First-principles data

## Ge_Ni in a-Ni50Zr50, avg. over sites
RPBE on r2SCAN geometries results
remark: not checked against measurements; a learned potential made the glass; only 2 sites gave a value; sites were chosen for an easy hop of the host's atom
binding energy to a neighbouring Ni vacancy (positive if they attract): 0.12 eV
barrier to hop into a neighbouring Ni vacancy: 0.59 eV

## W on Ni's site in amorphous Ni55W45, mean over sites
r²SCAN results
remark: not checked against measurements; a learned potential made the glass; only 2 sites gave a value; sites were chosen for an easy hop of the host's atom
binding energy to a neighbouring Ni vacancy (positive if they attract): -0.01 eV